Calculated properties

At the r2SCAN+D3(BJ) level, the (010) surface of Cu2O3 (space group Fdd2) (5.9 Å film) shows an electron affinity of 6.75 eV. At the AM05 level, Ga$_{2}$Co$_{3}$V(1 1 0) (space group P4/mmm, no. 123) (3.8 Å thick) (remark: doubtful: it includes the strain energy of another functional's geometry) shows a surface energy of 2.25 J/m². According to PBEsol, a neutral aluminum vacancy (V$_{Al}$) (next to 1 As and 3 P) in AlGa$_{2}$PAs$_{2}$ (space group P3m1, no. 156) (48-atom simulation cell) (remark: doubtful: the moment doesn't fit the electron count, so bands are partly filled on this k-mesh) has a net spin moment of the cell of 0.508 μB and a largest spin moment on one atom of 0.075 μB. At the PBEsol level, PbMgS$_{2}$(1 0 0) (space group C2/m, no. 12) (22.5 Å thick) shows a surface energy of 0.22 J/m². At the r2SCAN+SOC level, Pd$_{4}$RhCa$_{5}$(1 1 0) (space group P4/mmm, no. 123) (7.4 Å thick) (remark: doubtful: it includes the strain energy of another functional's geometry) shows a surface energy of 0.92 J/m². At the HSE06 level, Nb$_{2}$HfSi$_{2}$(1 0 0) (space group P4/mbm, no. 127) (13.6 Å thick) shows a calculated band gap of 0.00 eV. At the rMS-RPBEl level, TcCsCl$_{6}$ (space group R$\bar{3}$m, no. 166) shows a density of states within about 0.4 eV of the Fermi level of 0.917 states/eV per atom. According to OFR2, Na substituting for Si in 1T-SiTe2 (space group P-3m1) (1 in 9) (remark: doubtful: it includes the strain energy of another functional's geometry) has a substitution energy of 0.03 eV.